Simulation summary

crystal & symmetry & functional & remark & ΔH$_{mix}$ relative to Au$_2$PbP$_2$ (Cmcm) and Au$_2$SiP$_2$ (Cmcm) [meV atom⁻¹] \\
\hline
Au$_4$PbSiP$_4$ & Amm2, orthorhombic & LAK & doubtful: it includes the strain energy of another functional's geometry & -17.37 \\